Relaxed structures from a DFT study of these cases:
- the reaction Al(OiPr)2* + F* + iPrOH(g) → Al(OiPr)3* + HF(g) at a top Al atom (originally bonded to 3 F and 3 O) on fluorinated α-Al2O3(0001), with 10.2 F per nm²
- the reaction Al(OiPr)3* → Al vacancy + Al(OiPr)3(g) at a top Al atom (originally bonded to 3 F and 3 O) on fluorinated α-Al2O3(0001), with 10.2 F per nm²
- the reaction Al* + 3 F* → Al vacancy + AlF3(g) at a top Al atom (originally bonded to 3 F and 3 O) on fluorinated α-Al2O3(0001), with 10.2 F per nm²
- the reaction Al* + 3 F* + 3 iPrOH(g) → Al vacancy + Al(OiPr)3(g) + 3 HF(g) at a top Al atom (originally bonded to 3 F and 3 O) on fluorinated α-Al2O3(0001), with 10.2 F per nm²
- a top Al atom (originally bonded to 3 F and 3 O) carrying 2 OiPr (the surface has 2 F fewer) on fluorinated α-Al2O3(0001), with 10.2 F per nm²
- a top Al atom (originally bonded to 3 F and 3 O) carrying 3 OiPr (the surface has 3 F fewer) on fluorinated α-Al2O3(0001), with 10.2 F per nm²

They can include metastable forms and reference structures, such as a clean host or a free molecule. Learned potentials proposed many of the starting structures, and made any amorphous part.

A slab (Al56C9F25H21O73), relaxed in r2SCAN+rVV10 with the first 42 atoms held:
184
Lattice="12.5758 0 0 -6.2879 10.891 0 0 0 30" pbc="T T F"
F 8.126 1.446 6.001
F 3.639 3.002 6.001
F -0.848 4.56 6
F 7.23 6.113 6.001
F 2.74 7.672 6
F -1.755 9.225 6
F 6.331 10.783 6
Al 0.031 0.167 7.603
Al 8.114 1.724 7.604
Al 3.624 3.28 7.603
Al -0.867 4.836 7.604
Al 7.217 6.391 7.604
Al 2.726 7.947 7.604
Al -1.766 9.503 7.603
F 8.436 0.029 8.319
F 3.944 1.584 8.319
F -0.547 3.14 8.318
F 7.538 4.697 8.318
F 3.046 6.253 8.318
F -1.445 7.808 8.318
F 6.639 9.364 8.318
O 11.106 0.622 8.385
O 1.325 1.072 8.357
O 6.614 2.178 8.385
O 9.409 2.628 8.357
O 2.123 3.734 8.385
O 4.918 4.184 8.357
O -2.368 5.29 8.385
O 0.427 5.74 8.357
O 5.716 6.846 8.385
O -4.065 7.295 8.357
O 1.225 8.402 8.385
O 4.02 8.852 8.357
O -3.267 9.957 8.384
O -0.472 10.407 8.357
Al 5.508 1.033 9.221
Al 1.017 2.589 9.221
Al 9.102 4.145 9.221
Al 4.61 5.701 9.221
Al 0.118 7.257 9.221
Al -4.372 8.813 9.221
Al 3.712 10.369 9.221
Al 2.67 0.474 9.543
Al 10.746 2.028 9.537
Al 1.765 5.134 9.546
Al -2.728 6.694 9.54
Al 5.364 8.249 9.532
Al 0.866 9.809 9.543
Al 6.25 3.58 9.552
O 6.992 7.89 10.448
O 4.3 0.114 10.476
O 6.814 0.521 10.493
O 9.608 0.903 10.465
O -0.204 1.675 10.46
O 2.324 2.089 10.489
O 5.119 2.453 10.49
O 7.876 3.223 10.463
O 10.41 3.64 10.486
O 0.622 4.015 10.483
O 3.383 4.777 10.468
O 5.914 5.197 10.477
O 8.716 5.568 10.471
O -1.101 6.333 10.477
O 1.42 6.749 10.496
O 4.224 7.123 10.46
O -3.054 8.306 10.478
O -0.265 8.683 10.48
O 2.494 9.439 10.466
O 5.016 9.858 10.47
O -4.749 10.244 10.459
Al 0.021 0.01 11.28
Al 8.084 1.568 11.299
Al 3.604 3.121 11.324
Al -0.898 4.681 11.31
Al 7.195 6.241 11.297
Al 2.721 7.781 11.287
Al -1.782 9.351 11.292
Al 0.887 2.598 11.814
Al 8.938 4.172 11.82
Al 4.492 5.687 11.81
Al -0.009 7.244 11.825
Al -4.473 8.813 11.806
Al 3.595 10.354 11.791
Al 5.365 1.048 11.873
O 8.391 0.142 12.641
O 11.189 0.485 12.581
O 1.084 0.977 12.648
O 9.187 2.527 12.618
O 4.688 4.052 12.63
O 7.429 4.803 12.643
O 2.981 6.369 12.646
O 5.774 6.738 12.606
O 8.307 7.167 12.619
O 1.286 8.293 12.643
O 3.801 8.702 12.641
O 6.576 9.47 12.572
O -3.17 9.848 12.605
O 3.839 1.665 12.705
O 6.692 2.046 12.674
O -0.645 3.23 12.7
O 2.167 3.613 12.655
O -2.309 5.151 12.659
O 0.208 5.582 12.667
O -1.5 7.907 12.672
O -0.666 10.282 12.71
Al 10.745 2.039 13.446
Al 5.476 8.341 13.51
Al 0.977 9.904 13.524
Al 1.855 5.238 13.552
Al -2.678 6.792 13.62
Al 2.636 0.526 13.659
Al 6.292 3.666 13.662
Al 8.06 1.629 13.924
Al 3.543 3.098 13.929
Al -1.038 4.651 13.925
Al 7.112 6.236 13.889
Al 2.615 7.789 13.894
Al -1.883 9.336 13.874
Al 6.279 10.842 13.885
F 8.712 5.712 14.644
O 5.094 9.721 14.647
F 7 0.395 14.699
O 1.489 6.654 14.73
O 6.788 7.77 14.716
O -4.788 10.436 14.747
F -2.228 10.827 14.74
O 9.632 1.123 14.762
O -0.491 1.511 14.779
O 2.403 2.014 14.83
F 5.081 2.749 14.755
O 7.686 3.128 14.795
F 0.558 4.109 14.849
O 3.159 4.649 14.758
O 5.985 5.147 14.752
O -1.295 6.18 14.792
F 4.138 7.227 14.833
O -2.981 8.234 14.75
F -0.32 8.84 14.838
O 2.299 9.316 14.797
O 10.502 3.506 14.952
Al 3.628 10.328 15.322
Al -4.531 8.809 15.418
Al 0.869 2.427 15.452
Al 4.469 5.537 15.488
Al -0.013 7.137 15.472
Al 8.876 3.972 15.787
Al 10.777 1.93 16.163
H 4.997 8.438 16.75
O 10.546 0.184 16.854
O -0.113 2.485 16.947
F 8.482 5.118 16.934
H 6.811 1.901 17.014
O 9.412 2.702 17.042
H 7.838 0.463 17.078
H 1.725 4.515 17.07
F 4.365 5.708 17.125
F 0.052 7.32 17.107
F -4.603 8.886 17.078
H 6.171 10.475 17.386
C 7.484 1.322 17.649
H 2.403 2.946 17.601
H -0.751 5.043 17.59
C 4.795 8.873 17.727
C 5.152 10.341 17.763
C 1.716 3.76 17.862
H 3.744 8.722 17.997
C 0.316 3.247 18.131
C 8.624 2.179 18.16
C -0.672 4.346 18.426
H 5.411 8.318 18.434
H 6.911 0.939 18.495
H -1.662 3.946 18.634
H 7.339 3.877 18.572
H 9.316 1.556 18.725
H 2.128 4.244 18.748
H 0.347 2.525 18.951
C 8.117 3.291 19.058
C 11.321 0.015 19.16
H 11.45 1.098 19.174
H -0.338 4.919 19.292
H 8.911 3.976 19.35
H 4.061 10.665 19.595
H 5.808 10.466 19.789
H 7.702 2.834 19.959

A slab (Al56C9F25H21O73), relaxed in r2SCAN+rVV10 with the first 42 atoms held:
184
Lattice="12.5758 0 0 -6.2879 10.891 0 0 0 30" pbc="T T F"
F 8.126 1.446 6.001
F 3.639 3.002 6.001
F -0.848 4.56 6
F 7.23 6.113 6.001
F 2.74 7.672 6
F -1.755 9.225 6
F 6.331 10.783 6
Al 0.031 0.167 7.603
Al 8.114 1.724 7.604
Al 3.624 3.28 7.603
Al -0.867 4.836 7.604
Al 7.217 6.391 7.604
Al 2.726 7.947 7.604
Al -1.766 9.503 7.603
F 8.436 0.029 8.319
F 3.944 1.584 8.319
F -0.547 3.14 8.318
F 7.538 4.697 8.318
F 3.046 6.253 8.318
F -1.445 7.808 8.318
F 6.639 9.364 8.318
O 11.106 0.622 8.385
O 1.325 1.072 8.357
O 6.614 2.178 8.385
O 9.409 2.628 8.357
O 2.123 3.734 8.385
O 4.918 4.184 8.357
O -2.368 5.29 8.385
O 0.427 5.74 8.357
O 5.716 6.846 8.385
O -4.065 7.295 8.357
O 1.225 8.402 8.385
O 4.02 8.852 8.357
O -3.267 9.957 8.384
O -0.472 10.407 8.357
Al 5.508 1.033 9.221
Al 1.017 2.589 9.221
Al 9.102 4.145 9.221
Al 4.61 5.701 9.221
Al 0.118 7.257 9.221
Al -4.372 8.813 9.221
Al 3.712 10.369 9.221
Al 2.67 0.474 9.545
Al 10.747 2.029 9.537
Al 1.765 5.135 9.546
Al -2.729 6.694 9.54
Al 5.364 8.249 9.533
Al 0.866 9.808 9.543
Al 6.25 3.58 9.552
O 6.993 7.89 10.449
O 4.3 0.113 10.479
O 6.814 0.52 10.492
O 9.609 0.903 10.463
O -0.203 1.675 10.461
O 2.324 2.088 10.489
O 5.118 2.452 10.489
O 7.876 3.224 10.462
O 10.412 3.641 10.485
O 0.621 4.015 10.483
O 3.383 4.778 10.467
O 5.914 5.197 10.476
O 8.716 5.568 10.471
O -1.102 6.334 10.477
O 1.42 6.75 10.496
O 4.224 7.123 10.46
O -3.055 8.306 10.479
O -0.266 8.684 10.482
O 2.494 9.439 10.466
O 5.017 9.858 10.471
O -4.749 10.244 10.461
Al 0.021 0.009 11.283
Al 8.084 1.568 11.294
Al 3.603 3.122 11.323
Al -0.898 4.682 11.308
Al 7.195 6.24 11.297
Al 2.722 7.781 11.288
Al -1.784 9.35 11.295
Al 0.887 2.597 11.815
Al 8.938 4.172 11.819
Al 4.491 5.688 11.81
Al -0.009 7.246 11.826
Al -4.473 8.813 11.808
Al 3.596 10.353 11.791
Al 5.363 1.046 11.874
O 8.391 0.143 12.639
O 11.191 0.482 12.582
O 9.191 2.526 12.609
O 4.689 4.052 12.627
O 7.43 4.808 12.64
O 2.979 6.369 12.645
O 5.773 6.738 12.606
O 8.309 7.166 12.623
O 1.285 8.295 12.645
O 3.801 8.702 12.64
O 6.576 9.469 12.574
O -3.168 9.848 12.608
O 1.083 0.977 12.65
O 3.838 1.664 12.707
O 6.692 2.045 12.668
O -0.648 3.228 12.701
O 2.169 3.613 12.653
O -2.313 5.152 12.661
O 0.206 5.583 12.664
O -1.499 7.908 12.675
O -0.664 10.282 12.718
Al 10.746 2.033 13.443
Al 5.476 8.341 13.512
Al 0.981 9.906 13.527
Al 1.853 5.237 13.552
Al -2.678 6.793 13.624
Al 2.635 0.526 13.663
Al 6.291 3.667 13.654
Al 8.064 1.633 13.912
Al 3.543 3.097 13.93
Al -1.042 4.651 13.921
Al 7.112 6.236 13.89
Al 2.614 7.791 13.894
Al -1.882 9.336 13.88
Al 6.28 10.84 13.889
O 5.094 9.719 14.649
F 7.013 0.401 14.709
F 5.083 2.748 14.75
O 5.987 5.146 14.749
F 8.709 5.713 14.667
O 1.489 6.655 14.73
O 6.787 7.769 14.717
O -4.787 10.434 14.749
F -2.228 10.828 14.744
O 9.632 1.13 14.751
O -0.49 1.503 14.791
O 2.397 2.017 14.833
O 7.694 3.138 14.767
F 0.566 4.109 14.818
O 3.165 4.651 14.754
O -1.296 6.179 14.79
F 4.139 7.231 14.831
O -2.981 8.233 14.754
O 2.302 9.321 14.796
F -0.322 8.834 14.855
O 10.497 3.519 14.964
Al 3.631 10.338 15.318
Al -4.533 8.808 15.423
Al 0.861 2.43 15.458
Al 4.474 5.544 15.484
Al -0.012 7.128 15.478
Al 8.851 3.98 15.793
Al 10.761 1.962 16.163
H 6.825 1.696 16.683
O 10.549 0.211 16.838
H 2.143 3.996 16.817
H 4.939 8.467 16.81
O -0.15 2.614 16.937
O 9.369 2.69 17.037
F 8.409 5.078 16.973
H -0.274 4.681 17.08
F 4.368 5.722 17.12
F 0.047 7.249 17.121
F -4.611 8.884 17.081
H 6.153 10.492 17.428
H 6.696 3.268 17.498
C 7.012 2.228 17.612
C 0.135 3.865 17.684
C 1.637 3.992 17.791
C 4.746 8.921 17.782
C 5.124 10.384 17.787
C 8.46 2.143 18.056
H 3.695 8.787 18.058
H 8.741 1.093 18.155
H 1.905 4.947 18.244
H 6.393 1.775 18.388
H 2.05 3.184 18.4
H 5.36 8.371 18.495
H -1.622 3.806 18.908
C -0.546 3.886 19.022
H 11.461 1.194 19.112
C 11.265 0.123 19.152
H 8.553 3.934 19.239
C 8.661 2.857 19.378
H -0.335 4.846 19.495
H 3.972 10.854 19.549
H -0.177 3.09 19.673
H 9.632 2.64 19.818
H 5.695 10.564 19.839
H 7.898 2.521 20.082
